When NiCl2* → NiCl* + Cl* on δ-Ni2Si(100) (axes b < a < c), Ni termination, 22.9 Ni per nm² precoverage (lateral cell area: 1.05 nm²) is calculated with optB88-vdW//rev-vdW-DF2 (remark: the same calculation in rev-vdW-DF2 missed its lab check on clean surfaces' barriers; no saddle was found on the path), the maximum energy along the proposed path relative to the separately adsorbed products is 0.20 eV, the highest energy on the proposed pathway, relative to the vapour-phase reactant is -4.15 eV and the peak energy shift ΔE_peak vs. the clean surface (proposed path, gas-referenced energies) is -0.60 eV.
We ran optB88-vdW//rev-vdW-DF2 on the reaction Ru(Me-amd)* → Ru* + Me-amd* on Ru(10-15) precovered with 13.3 O per nm² (1.35 nm² cell, Me-amd: N,N'-dimethylacetamidinate) (remark: the same calculation in rev-vdW-DF2 missed its lab check on clean surfaces' barriers; the layer rearranges into a higher form than its reference, and a lower one may exist; the search may have missed a lower arrangement of the layer; no saddle, and the path may rise further; the top lies below the separated reactants or products) and found that its maximum energy along the proposed path relative to the separately adsorbed products is -0.01 eV.
We ran optB88-vdW//rev-vdW-DF2 on Si3H8* → SiH3SiHSiH3* + H* on Cl-precovered Ni/Si-terminated NiSi(111) (6.9 Cl/nm²) (lateral cell area: 1.16 nm²) (remark: the same calculation in rev-vdW-DF2 missed its lab check on clean surfaces' barriers; the layer rearranges into a higher form than its reference, and a lower one may exist; no saddle was found on the path) and found that its maximum energy along the proposed path relative to the separately adsorbed products is 0.97 eV.
When Si2H6* → SiH3SiH2* + H* on the Si-terminated CoSi2(111) surface with 1.8 PF3/nm² preadsorbed (lateral cell area: 1.12 nm²) is calculated with rev-vdW-DF2 (remark: this method missed its lab check on clean surfaces' barriers; an adsorbed state may be short-lived; the barrier may be far too high, as the top wasn't joined to the reactant; no saddle, as the path falls straight to the products), the maximum energy along the proposed path relative to the separately adsorbed products is 1.19 eV.
We ran r2SCAN+rVV10//rev-vdW-DF2 on Al(CH3)3* → Al(CH3)2* + CH3* over IrAl(110) terminated by Al and Ir, PF3 precoverage 2.9 nm⁻² (lateral cell area: 1.02 nm²) (remark: the same calculation in rev-vdW-DF2 missed its lab check on clean surfaces' barriers; a bond is so stretched that an adsorbate may be little more than its pieces; no saddle, as the path falls straight to the products) and found that its maximum energy along the proposed path relative to the separately adsorbed products is 0.59 eV.
We ran RPBE//rev-vdW-DF2 on the reaction H2O2* → 2 OH* on Mo(110) precovered with 2.7 CH2CHCH2 per nm² (1.12 nm² cell) (remark: no saddle, as the path falls straight to the products; a reactant or product has no intact minimum) and found that its maximum energy along the proposed path relative to the separately adsorbed products is 4.75 eV and its highest energy on the proposed pathway, relative to the vapour-phase reactant is -0.11 eV.